* ReSnS2Se2 [P-3m1]: LDA+SOC magnetic moment 0.01 μ_B/atom
* Li$_2$PbMnCl$_6$ [P$\bar{1}$], spins 120° spiral: DFT (PBEsol) magnetic moment 0.00 μ_B/atom
* K2IrF6 [P-3m1]: DFT (PBEsol) magnetic moment 0.11 μ_B/atom
* CuS$_2$C$_2$O$_6$F$_6$ [P$\bar{1}$], -0.5% uniaxial strain along [010]: HLE16 magnetic moment 0.06 μ_B/atom